## molybdenite (MoS₂) [P6₃/mmc]
r2SCAN+D4, with polar phonons by Feynman's polaron results
hole large-polaron effective mass: 0.761 m_e